phonons alone in r2SCAN, at 300 K run on SrPdPtH3 (I4mm) finished: r2SCAN electron mean free path at room temperature = 5.7 nm
phonons alone in r2SCAN, at 300 K run on ordered MgNiGa1.5Al0.5 (Cm) finished: r2SCAN electron mean free path at room temperature = 11.9 nm
phonons alone in r2SCAN, at 300 K run on L21 Au2ZrIn finished: r2SCAN electron mean free path at room temperature = 6.2 nm
phonons alone in r2SCAN, at 300 K run on Th2SbTe (Fm-3m) finished: r2SCAN electron mean free path at room temperature = 9.0 nm
phonons alone in r2SCAN, at 300 K run on Nb3BN (Cmcm) finished: r2SCAN electron mean free path at room temperature = 5.4 nm
phonons alone in r2SCAN, at 300 K run on fluorite-type lutetium dihydride (Fm-3m) finished: r2SCAN electron mean free path at room temperature = 10.3 nm
phonons alone in r2SCAN, at 300 K run on D022 titanium trialuminide (I4/mmm) finished: r2SCAN electron mean free path at room temperature = 16.0 nm
phonons alone in r2SCAN, at 300 K run on Li2CuSn2 (I41/amd) finished: r2SCAN electron mean free path at room temperature = 15.2 nm
phonons alone in r2SCAN, at 300 K run on LiCd2Bi (P4/mmm) finished: r2SCAN electron mean free path at room temperature = 7.6 nm
phonons alone in r2SCAN, at 300 K run on cubic rhenium trioxide (Pm-3m) finished: r2SCAN electron mean free path at room temperature = 22.9 nm
phonons alone in r2SCAN, at 300 K run on Rh6Sn5B2 (P-62m) finished: r2SCAN electron mean free path at room temperature = 13.2 nm
phonons alone in r2SCAN, at 300 K run on HoCuAl2 (Cmcm) finished: r2SCAN electron mean free path at room temperature = 10.0 nm